Computed values

Si-N bond breaking by H2O (NH₃-assisted, aqueous, Si3N4 cluster model Si(OH)₃-NH₂), plus 3 explicit H2O, etchant conc. 1 M, proceeding associatively by PBE0-D3(BJ)/SMD//B3LYP-D4 (remark: this method missed its lab check; ωB97M-V's Si-N barriers are far below those from measured etch rates) → Gibbs energy barrier at 25 °C (largest rise from the reactants or any minimum reached first) 43.0 kJ/mol, log10 of the Eyring rate per bond in s⁻¹ (25 °C, 1 mol/L of etchant) 5.3
Ge–O scission in Ge(OH)₃-OH by HCl(aq), associative route in 1 M pre-associated etchant with 3 extra explicit solvent waters, an alternative to the lowest-lying route located by ωB97M-V/SMD//B3LYP-D4 (remark: this method missed its lab check) → Gibbs energy barrier at 25 °C (largest rise from the reactants or any minimum reached first) 26.5 kJ/mol
aqueous cleavage of the Si-Si bond of Si(NH2)3-SiH3 (a cluster model of silicon-rich nitride) by HF, plus 3 explicit H2O, etchant conc. 1 M, proceeding associatively by ωB97M-V/SMD//B3LYP-D4 (remark: this method missed its lab check; probably overstates the barrier, as another protonated group would leave first) → Gibbs energy barrier at 25 °C (largest rise from the reactants or any minimum reached first, even off the path) 63.9 kJ/mol, log10 of the Eyring rate per bond in s⁻¹ (25 °C, 1 mol/L of etchant) 1.6, log10 of the second-order Eyring rate constant per bond in L mol⁻¹ s⁻¹ (25 °C, dilute limit) 9.1
hydrolytic cleavage of Si(CH₃)₃-OSiH₃ (model cluster for low-k SiOCH) at its Si–O bond with the aid of H₂SO₄ in aqueous medium, 1 M pre-complexed etchant, +3 explicit H2O, associative route by LC-ωPBE-D3(BJ)/SMD//B3LYP-D4 (remark: this method missed its lab check) → Gibbs energy barrier at 25 °C (largest rise from the reactants or any minimum reached first) 91.4 kJ/mol, log10 of the Eyring rate per bond in s⁻¹ (25 °C, 1 mol/L of preassociated etchant) -3.2
aqueous cleavage of the Si-Sb bond of SiH2(OH)-SbH2 (a cluster model of antimony-doped silicon) by OH⁻, plus 3 explicit H2O, etchant conc. 1 M, proceeding associatively by PBE0-D3(BJ)/SMD//B3LYP-D4 (remark: this method missed its lab check) → Gibbs energy barrier at 25 °C (largest rise from the reactants or any minimum reached first) 57.6 kJ/mol, log10 of the Eyring rate per bond in s⁻¹ (25 °C, 1 mol/L of etchant) 2.7
aqueous oxidation of the Si-Si bond of Si(SiH3)2(OH)-SiH3 (a cluster model of silicon) by H2O2 with H3O⁺, 1 mol dm⁻³ preassociated etchant, 3 further water molecules treated explicitly, oxidation in one elementary step by ωB97M-V/SMD//B3LYP-D4 (remark: this method missed its lab check) → Gibbs energy barrier at 25 °C (largest rise from the reactants or any minimum reached first) 118.5 kJ/mol, log10 of the Eyring rate per bond in s⁻¹ (25 °C, 1 mol/L of preassociated etchant) -8.0
the aqueous oxidation of the Ge-Si bond of GeH2(SiH3)-SiH3 (a cluster model of SiGe) by HO2⁻, 2 further explicit waters, etchant at 1 mol/L, multistep oxidation by LC-ωPBE-D3(BJ)/SMD//B3LYP-D4 (remark: this method missed its lab check; ωB97M-V's barriers for Ge and SiGe are far above those from measured etch rates) → Gibbs energy barrier at 25 °C (largest rise from the reactants or any minimum reached first) 74.1 kJ/mol, log10 of the Eyring rate per bond in s⁻¹ (25 °C, 1 mol/L of etchant) -0.2
the aqueous cleavage of the Si-Si bond of Si(GeH3)2(OH)-SiH3 (a cluster model of SiGe) by F⁻, 3 further explicit waters, etchant at 1 mol/L, an alternative to the lowest path found, associative path by PBE0-D3(BJ)/SMD//B3LYP-D4 (remark: this method missed its lab check) → Gibbs energy barrier at 25 °C (largest rise from the reactants or any minimum reached first) 79.5 kJ/mol
the aqueous cleavage of the Si-N bond of Si(OH)3-NHSiH3 (a cluster model of silicon nitride) by HF2⁻ with NH4⁺, 3 further explicit waters, etchant at 1 mol/L, its parts already together, an alternative to the lowest path found, associative path by PBE0-D3(BJ)/SMD//B3LYP-D4 (remark: this method missed its lab check; ωB97M-V's Si-N barriers are far below those from measured etch rates) → Gibbs energy barrier at 25 °C (largest rise from the reactants or any minimum reached first) 59.8 kJ/mol
the aqueous cleavage of the Si-N bond of Si(NH2)3-NH2 (a cluster model of silicon nitride) by HF with HCl, 3 further explicit waters, etchant at 1 mol/L, its parts already together, associative path by PBE0-D3(BJ)/SMD//B3LYP-D4 (remark: this method missed its lab check; ωB97M-V's Si-N barriers are far below those from measured etch rates) → Gibbs energy barrier at 25 °C (largest rise from the reactants or any minimum reached first) 41.2 kJ/mol, log10 of the Eyring rate per bond in s⁻¹ (25 °C, 1 mol/L of preassociated etchant) 5.6
H₃PO₄-aided Si-O hydrolysis step in aqueous etching of Ti silicate (cluster model Si(OH)₃-OTi(OH)₃), 3 extra explicit H2O, [etchant] = 1 M, associative alternative to the lowest pathway found by ωB97M-V/C-PCM//B3LYP-D4 (remark: this method missed its lab check; the metal has fewer neighbors than in many solids, so may react far more easily than its film; the metal may hold too few waters; forms with a further bridge, which can be much lower, were left out) → Gibbs energy barrier at 25 °C (largest rise from the reactants or any minimum reached first) 99.6 kJ/mol
oxidative attack of Br₂ on the Ge–S bond of the GeH₂(OH)–SGeH₃ cluster model of GeS₂ in water, stepwise oxidation mechanism, 3 additional explicit waters, etchant concentration 1 mol/L by LC-ωPBE-D3(BJ)/SMD//B3LYP-D4 (remark: this method missed its lab check; the vibrations don't confirm a saddle; B3LYP-D4 and ωB97M-V disagree, so the saddle may be misplaced) → Gibbs energy barrier at 25 °C (largest rise from the reactants or any minimum reached first) 38.9 kJ/mol, log10 of the Eyring rate per bond in s⁻¹ (25 °C, 1 mol/L of etchant) 6.0
splitting of SiF₃–CH₃ (a cluster mimicking low-k organosilica) at the Si–C bond by HF under aqueous conditions, 6 extra explicit H2O, [etchant] = 1 M, associative alternative to the lowest pathway found by LC-ωPBE-D3(BJ)/SMD//B3LYP-D4 (remark: this method missed its lab check) → Gibbs energy barrier at 25 °C (largest rise from the reactants or any minimum reached first) 148.7 kJ/mol
the aqueous cleavage of the Si-O bond of SiF3-OPO(OH)2 (a cluster model of phosphosilicate glass) by HF, 3 further explicit waters, etchant at 1 mol/L, associative path by LC-ωPBE-D3(BJ)/SMD//B3LYP-D4 (remark: this method missed its lab check) → Gibbs energy barrier at 25 °C (largest rise from the reactants or any minimum reached first) 38.7 kJ/mol, log10 of the Eyring rate per bond in s⁻¹ (25 °C, 1 mol/L of etchant) 6.0
aqueous cleavage of the Ge-O bond of GeH2(GeH3)-OH (a cluster model of germanium) by F⁻, 3 extra explicit H2O, [etchant] = 1 M, associative alternative to the lowest pathway found by r2SCAN-D4/SMD//B3LYP-D4 (remark: this method missed its lab check; rough, as a constrained structure stands in for a saddle) → Gibbs energy barrier at 25 °C (largest rise from the reactants or any minimum reached first) 82.1 kJ/mol
the aqueous cleavage of the Sn-N bond of Sn(OH)3-NHSn(OH)3 (a cluster model of the oxidised surface of a nitride of Sn) by HF2⁻, 3 further explicit waters, etchant at 1 mol/L, a path on which the metal first binds the new group by ωB97M-V/C-PCM//B3LYP-D4 (remark: this method missed its lab check; the metal has fewer neighbors than in many solids, so may react far more easily than its film; the metal may hold too few waters; ωB97M-V's barriers on metals are below measured ones; forms with a further bridge, which can be much lower, were left out) → Gibbs energy barrier at 25 °C (largest rise from the reactants or any minimum reached first) 65.6 kJ/mol, log10 of the Eyring rate per bond in s⁻¹ (25 °C, 1 mol/L of etchant) 1.3
cleavage of the Si–Si bond in the Si cluster model SiHF₂-SiH₃ by aqueous HF₂⁻, plus 3 explicit H2O, etchant conc. 1 M, proceeding associatively by PBE0-D3(BJ)/SMD//B3LYP-D4 (remark: this method missed its lab check) → Gibbs energy barrier at 25 °C (largest rise from the reactants or any minimum reached first) 66.0 kJ/mol, log10 of the Eyring rate per bond in s⁻¹ (25 °C, 1 mol/L of etchant) 1.2
In–N bond cleavage by aqueous HF in [In(OH)₃–NH₂]⁻ (a cluster model of InN in alkaline solution), 3 additional explicit H₂O, etchant at 1 mol L⁻¹, path starting with binding of the new group at the metal center by r2SCAN-D4/SMD//B3LYP-D4 (remark: this method missed its lab check; the metal has fewer neighbors than in many solids, so may react far more easily than its film; the metal may hold too few waters; ωB97M-V's barriers on metals are below measured ones) → Gibbs energy barrier at 25 °C (largest rise from the reactants or any minimum reached first) 41.8 kJ/mol, log10 of the Eyring rate per bond in s⁻¹ (25 °C, 1 mol/L of etchant) 5.5
oxidative attack of H₂O₂ on the Si–Ge bond of the SiH(GeH₃)₂–GeH₃ cluster model of SiGe in water, one-step oxidation pathway at c_etchant = 1 M, model with 3 additional explicit H₂O by ωB97M-V/C-PCM//B3LYP-D4 (remark: this method missed its lab check; ωB97M-V's barriers for Ge and SiGe are far above those from measured etch rates) → Gibbs energy barrier at 25 °C (largest rise from the reactants or any minimum reached first) 154.7 kJ/mol, log10 of the Eyring rate per bond in s⁻¹ (25 °C, 1 mol/L of etchant) -14.3
the aqueous cleavage of the Al-N bond of Al(OH)2(H2O)-NHAl(OH)2(H2O) (a cluster model of AlN) by HBr, 3 further explicit waters, etchant at 1 mol/L, its parts already together, an alternative to the lowest path found, a path on which the metal first binds the new group by ωB97M-V/SMD//B3LYP-D4 (remark: this method missed its lab check; the metal has fewer neighbors than in many solids, so may react far more easily than its film; the metal may hold too few waters; ωB97M-V's barriers on metals are below measured ones; forms with a further bridge, which can be much lower, were left out) → Gibbs energy barrier at 25 °C (largest rise from the reactants or any minimum reached first) 76.6 kJ/mol
aqueous cleavage of the Si-O bond of Si(OSiH3)2(SiH3)-OSiH3 (a cluster model of silicon's native oxide) by water (helped by H3PO4), 3 extra explicit H2O, [etchant] = 1 M, associative alternative to the lowest pathway found by PBE0-D3(BJ)/SMD//B3LYP-D4 (remark: this method missed its lab check) → Gibbs energy barrier at 25 °C (largest rise from the reactants or any minimum reached first) 99.6 kJ/mol
Si–O bond cleavage in Si(OSiH₃)₂Cl-OSiH₃ (a cluster model of SiO₂) by HF in aqueous solution, plus 3 explicit H2O, etchant conc. 1 M, proceeding associatively by LC-ωPBE-D3(BJ)/SMD//B3LYP-D4 (remark: this method missed its lab check) → Gibbs energy barrier at 25 °C (largest rise from the reactants or any minimum reached first) 56.6 kJ/mol, log10 of the Eyring rate per bond in s⁻¹ (25 °C, 1 mol/L of etchant) 2.9
neutral Si–O bond hydrolysis in Si(OSiH₃)(OH)F–OSiH₃ (SiO₂ cluster model) in water, extra explicit H2O: 3, medium: pure water, path: associative, not the lowest found by LC-ωPBE-D3(BJ)/SMD//B3LYP-D4 (remark: this method missed its lab check) → Gibbs energy barrier at 25 °C (largest rise from the reactants or any minimum reached first) 62.9 kJ/mol
breaking of the Si-N bond by F⁻(aq) in silicon nitride modeled as the cluster SiF₃-NHSiH₃, plus 3 explicit H2O, etchant conc. 1 M, proceeding associatively by PBE0-D3(BJ)/SMD//B3LYP-D4 (remark: this method missed its lab check; ωB97M-V's Si-N barriers are far below those from measured etch rates) → Gibbs energy barrier at 25 °C (largest rise from the reactants or any minimum reached first) 45.1 kJ/mol, log10 of the Eyring rate per bond in s⁻¹ (25 °C, 1 mol/L of etchant) 4.9
splitting of the Si–Si linkage in Si(SiH₃)F₂-SiH₃ (a molecular model of silicon) by the combined action of HF and ethanoic acid in water, 1 M pre-complexed etchant, +3 explicit H2O, associative route by ωB97M-V/C-PCM//B3LYP-D4 (remark: this method missed its lab check; rough, as its top isn't a saddle; B3LYP-D4 and ωB97M-V disagree, so the saddle may be misplaced) → Gibbs energy barrier at 25 °C (largest rise from the reactants or any minimum reached first) 92.9 kJ/mol, log10 of the Eyring rate per bond in s⁻¹ (25 °C, 1 mol/L of preassociated etchant) -3.5
aqueous hydrolysis of the silicon model compound Si(SiH₃)(OH)₂-SiH₃ at the Si-Si bond, extra explicit H2O: 3, medium: pure water, path: associative, not the lowest found by LC-ωPBE-D3(BJ)/SMD//B3LYP-D4 (remark: this method missed its lab check) → Gibbs energy barrier at 25 °C (largest rise from the reactants or any minimum reached first) 106.4 kJ/mol
H₂PO₄⁻ attack in water that cleaves the Ge–O bond of Ge(OH)₃-OSiH₃ (a molecular model of SiGe oxide), plus 3 explicit H2O, etchant conc. 1 M, proceeding associatively by ωB97M-V/SMD//B3LYP-D4 (remark: this method missed its lab check) → Gibbs energy barrier at 25 °C (largest rise from the reactants or any minimum reached first) 30.4 kJ/mol, log10 of the Eyring rate per bond in s⁻¹ (25 °C, 1 mol/L of etchant) 7.5, log10 of the second-order Eyring rate constant per bond in L mol⁻¹ s⁻¹ (25 °C, dilute limit) 7.5
the aqueous oxidation of the Si-Ge bond of SiH2(GeH3)-GeH3 (a cluster model of SiGe) by peracetic acid, 3 further explicit waters, etchant at 1 mol/L, one-step oxidation by ωB97M-V/SMD//B3LYP-D4 (remark: this method missed its lab check; ωB97M-V's barriers for Ge and SiGe are far above those from measured etch rates) → Gibbs energy barrier at 25 °C (largest rise from the reactants or any minimum reached first) 118.4 kJ/mol, log10 of the Eyring rate per bond in s⁻¹ (25 °C, 1 mol/L of etchant) -8.0, log10 of the second-order Eyring rate constant per bond in L mol⁻¹ s⁻¹ (25 °C, dilute limit) -8.0
the aqueous cleavage of the Si-N bond of Si(NH2)2-NH in the ring Si(NH2)2NH(SiH2NH) (a cluster model of silicon nitride) by water, 3 further explicit waters, in pure water, a second alternative to the lowest path found, associative path by r2SCAN-D4/SMD//B3LYP-D4 (remark: this method missed its lab check; ωB97M-V's Si-N barriers are far below those from measured etch rates) → Gibbs energy barrier at 25 °C (largest rise from the reactants or any minimum reached first) 56.3 kJ/mol
SiO₂ etching in water (cluster Si(OH)₂F-OSi(OH)₃, Si-O bond broken by 2 HF), 1 M pre-complexed etchant, +3 explicit H2O, associative route by PBE0-D3(BJ)/SMD//B3LYP-D4 (remark: this method missed its lab check) → Gibbs energy barrier at 25 °C (largest rise from the reactants or any minimum reached first) 41.3 kJ/mol, log10 of the Eyring rate per bond in s⁻¹ (25 °C, 1 mol/L of preassociated etchant) 5.6
oxidation of the Ge–Si bond in SiGe (modeled by the cluster Ge(SiH₃)(OH)₂-SiH₃) by H₂O₂ combined with NH₃ in aqueous solution, multi-step oxidation pathway, 3 extra explicit waters, 1 mol L⁻¹ pre-associated etchant by PBE0-D3(BJ)/SMD//B3LYP-D4 (remark: this method missed its lab check; ωB97M-V's barriers for Ge and SiGe are far above those from measured etch rates) → Gibbs energy barrier at 25 °C (largest rise from the reactants or any minimum reached first) 70.8 kJ/mol, log10 of the Eyring rate per bond in s⁻¹ (25 °C, 1 mol/L of preassociated etchant) 0.4
aqueous oxidation of the Si-Ge bond of Si(GeH3)(OH)2-GeH3 (a cluster model of SiGe) by peracetic acid with HF, multi-step oxidation pathway, 3 extra explicit waters, 1 mol L⁻¹ pre-associated etchant by ωB97M-V/SMD//B3LYP-D4 (remark: this method missed its lab check; ωB97M-V's barriers for Ge and SiGe are far above those from measured etch rates) → Gibbs energy barrier at 25 °C (largest rise from the reactants or any minimum reached first) 81.5 kJ/mol, log10 of the Eyring rate per bond in s⁻¹ (25 °C, 1 mol/L of preassociated etchant) -1.5